Calculated properties

Calculations on CsSnS3 (P-1) with r2SCAN+rVV10 and r2SCAN yield a centre of the most intense infrared absorption band of 232 cm^-1, an IR intensity of the most intense mode of 398 km/mol, a ΣI_IR of 1204 km/mol and a highest polar longitudinal optical phonon frequency of 368 cm^-1.
With r2SCAN, we obtain for triclinic Li₄As₂O₇ (P-1) a centre of the most intense infrared absorption band of 409 cm^-1, an IR intensity of the most intense mode of 934 km/mol, a ΣI_IR of 6116 km/mol and a highest polar longitudinal optical phonon frequency of 956 cm^-1.
Calculations on triclinic MnCrO₃ (P-1) with r2SCAN+U and HSE06 yield a centre of the most intense infrared absorption band of 590 cm^-1, an IR intensity of the most intense mode of 732 km/mol, a ΣI_IR of 4046 km/mol and a highest polar longitudinal optical phonon frequency of 749 cm^-1.
With r2SCAN+rVV10 and r2SCAN, we obtain for rhombohedral RbBiS₂ (R-3m) a centre of the most intense infrared absorption band of 125 cm^-1, an IR intensity of the most intense mode of 1559 km/mol, a ΣI_IR of 2139 km/mol and a highest polar longitudinal optical phonon frequency of 269 cm^-1.
Calculations on monoclinic Li₂B₂O₄(OH)₄ (P2₁/c) with r2SCAN+rVV10 and r2SCAN yield a centre of the most intense infrared absorption band of 3434 cm^-1, an IR intensity of the most intense mode of 3842 km/mol, a ΣI_IR of 11638 km/mol and a highest polar longitudinal optical phonon frequency of 3593 cm^-1.
With r2SCAN+rVV10 and r2SCAN, we obtain for monoclinic BaAu₂GeSe₂S₂ (C2) a centre of the most intense infrared absorption band of 365 cm^-1, an IR intensity of the most intense mode of 315 km/mol, a ΣI_IR of 1259 km/mol and a highest polar longitudinal optical phonon frequency of 380 cm^-1.
Calculations on orthorhombic PbAl₂S₄ (Cccm) with r2SCAN yield a centre of the most intense infrared absorption band of 396 cm^-1, an IR intensity of the most intense mode of 807 km/mol, a ΣI_IR of 3586 km/mol and a highest polar longitudinal optical phonon frequency of 513 cm^-1.
With r2SCAN, we obtain for FeGe4P4 (P1) a centre of the most intense infrared absorption band of 268 cm^-1, an IR intensity of the most intense mode of 746 km/mol, a ΣI_IR of 2703 km/mol and a highest polar longitudinal optical phonon frequency of 420 cm^-1.
With r2SCAN+rVV10 and r2SCAN, we obtain for cubic SrCaAuSb (F-43m) a centre of the most intense infrared absorption band of 128 cm^-1, an IR intensity of the most intense mode of 1139 km/mol, a ΣI_IR of 1424 km/mol and a highest polar longitudinal optical phonon frequency of 169 cm^-1.
With r2SCAN+rVV10 and HSE06, we obtain for triclinic AgBi₂F₁₂ (P-1) a centre of the most intense infrared absorption band of 436 cm^-1, an IR intensity of the most intense mode of 562 km/mol, a ΣI_IR of 2664 km/mol and a highest polar longitudinal optical phonon frequency of 614 cm^-1.
Calculations on C16H10CdCl2N10S2 (P-1) with r2SCAN+rVV10 and r2SCAN yield a centre of the most intense infrared absorption band of 2115 cm^-1, an IR intensity of the most intense mode of 2238 km/mol, a ΣI_IR of 7642 km/mol and a highest polar longitudinal optical phonon frequency of 3275 cm^-1.
With r2SCAN, we obtain for reedmergnerite (NaSi₃BO₈) a centre of the most intense infrared absorption band of 966 cm^-1, an IR intensity of the most intense mode of 2003 km/mol, a ΣI_IR of 10278 km/mol and a highest polar longitudinal optical phonon frequency of 1252 cm^-1.
Calculations on monoclinic CaNi(SO₄)₂ (C2/m) with r2SCAN+U and HSE06 yield a centre of the most intense infrared absorption band of 1025 cm^-1, an IR intensity of the most intense mode of 2296 km/mol, a ΣI_IR of 7752 km/mol and a highest polar longitudinal optical phonon frequency of 1284 cm^-1.
With r2SCAN+rVV10 and r2SCAN, we obtain for triclinic C₁₂H₈AgF₆N₆P (P-1) a centre of the most intense infrared absorption band of 583 cm^-1, an IR intensity of the most intense mode of 1069 km/mol, a ΣI_IR of 8055 km/mol and a highest polar longitudinal optical phonon frequency of 3228 cm^-1.
Calculations on orthorhombic EuHgSnS₄ (Ama2) with PBEsol+U yield a centre of the most intense infrared absorption band of 150 cm^-1, an IR intensity of the most intense mode of 331 km/mol, a ΣI_IR of 2054 km/mol and a highest polar longitudinal optical phonon frequency of 381 cm^-1.
With r2SCAN, we obtain for monoclinic RhSbAs (P2₁/c) a centre of the most intense infrared absorption band of 214 cm^-1, an IR intensity of the most intense mode of 461 km/mol, a ΣI_IR of 1249 km/mol and a highest polar longitudinal optical phonon frequency of 282 cm^-1.
With r2SCAN, we obtain for monoclinic LiV₃O₈ (P2₁/m) a centre of the most intense infrared absorption band of 465 cm^-1, an IR intensity of the most intense mode of 3227 km/mol, a ΣI_IR of 16998 km/mol and a highest polar longitudinal optical phonon frequency of 1065 cm^-1.
Calculations on orthorhombic CaAl₂S₄ (Fddd) with r2SCAN yield a centre of the most intense infrared absorption band of 458 cm^-1, an IR intensity of the most intense mode of 779 km/mol, a ΣI_IR of 3277 km/mol and a highest polar longitudinal optical phonon frequency of 530 cm^-1.
Calculations on monoclinic La₂Te₄O₁₁ (C2/c) with r2SCAN yield a centre of the most intense infrared absorption band of 577 cm^-1, an IR intensity of the most intense mode of 2302 km/mol, a ΣI_IR of 14563 km/mol and a highest polar longitudinal optical phonon frequency of 813 cm^-1.
Calculations on full-Heusler Fe₂TaAl (Fm-3m) with r2SCAN yield a centre of the most intense infrared absorption band of 223 cm^-1, an IR intensity of the most intense mode of 2442 km/mol, a ΣI_IR of 4275 km/mol and a highest polar longitudinal optical phonon frequency of 392 cm^-1.
With r2SCAN+rVV10 and r2SCAN, we obtain for hexagonal LiMnO₄·3H₂O (P6₃mc) a centre of the most intense infrared absorption band of 3637 cm^-1, an IR intensity of the most intense mode of 4591 km/mol, a ΣI_IR of 10208 km/mol and a highest polar longitudinal optical phonon frequency of 3679 cm^-1.
Calculations on orthorhombic Mg₆Ge₂Si (Immm) with r2SCAN yield a centre of the most intense infrared absorption band of 236 cm^-1, an IR intensity of the most intense mode of 1007 km/mol, a ΣI_IR of 4614 km/mol and a highest polar longitudinal optical phonon frequency of 332 cm^-1.
With r2SCAN+U and HSE06, we obtain for monoclinic Ge₂V₂O₇ (C2/c) a centre of the most intense infrared absorption band of 715 cm^-1, an IR intensity of the most intense mode of 1592 km/mol, a ΣI_IR of 8569 km/mol and a highest polar longitudinal optical phonon frequency of 956 cm^-1.
With r2SCAN+U and HSE06, we obtain for hexagonal AgCuCr₂O₄ (P-6m2) a centre of the most intense infrared absorption band of 499 cm^-1, an IR intensity of the most intense mode of 3137 km/mol, a ΣI_IR of 4326 km/mol and a highest polar longitudinal optical phonon frequency of 758 cm^-1.
Calculations on InAlWO6 (P-31c) with r2SCAN yield a centre of the most intense infrared absorption band of 508 cm^-1, an IR intensity of the most intense mode of 3076 km/mol, a ΣI_IR of 9954 km/mol and a highest polar longitudinal optical phonon frequency of 800 cm^-1.
Calculations on cubic PtS₂ (Fd-3m) with r2SCAN yield a centre of the most intense infrared absorption band of 314 cm^-1, an IR intensity of the most intense mode of 370 km/mol, a ΣI_IR of 378 km/mol and a highest polar longitudinal optical phonon frequency of 330 cm^-1.
Calculations on CrI2 (C2/m) with r2SCAN+U+rVV10 and HSE06 yield a centre of the most intense infrared absorption band of 209 cm^-1, an IR intensity of the most intense mode of 120 km/mol, a ΣI_IR of 217 km/mol and a highest polar longitudinal optical phonon frequency of 243 cm^-1.
Calculations on tetragonal Sc₂Zr₈O₁₉ (P-4m2) with r2SCAN yield a centre of the most intense infrared absorption band of 301 cm^-1, an IR intensity of the most intense mode of 8154 km/mol, a ΣI_IR of 36430 km/mol and a highest polar longitudinal optical phonon frequency of 738 cm^-1.
With r2SCAN+U and PBEsol+U, we obtain for monoclinic Ca₂CoZrO₆ (P2₁/c) a centre of the most intense infrared absorption band of 549 cm^-1, an IR intensity of the most intense mode of 2023 km/mol, a ΣI_IR of 13648 km/mol and a highest polar longitudinal optical phonon frequency of 703 cm^-1.
With r2SCAN, we obtain for tetragonal YNbO4 (I41/a) a centre of the most intense infrared absorption band of 642 cm^-1, an IR intensity of the most intense mode of 2949 km/mol, a ΣI_IR of 6484 km/mol and a highest polar longitudinal optical phonon frequency of 831 cm^-1.
With r2SCAN+rVV10 and r2SCAN, we obtain for GeSeS (P21/c) a centre of the most intense infrared absorption band of 367 cm^-1, an IR intensity of the most intense mode of 265 km/mol, a ΣI_IR of 620 km/mol and a highest polar longitudinal optical phonon frequency of 405 cm^-1.
With r2SCAN, we obtain for Ba2Pt3O8 (C2/m) a centre of the most intense infrared absorption band of 487 cm^-1, an IR intensity of the most intense mode of 1540 km/mol, a ΣI_IR of 6785 km/mol and a highest polar longitudinal optical phonon frequency of 639 cm^-1.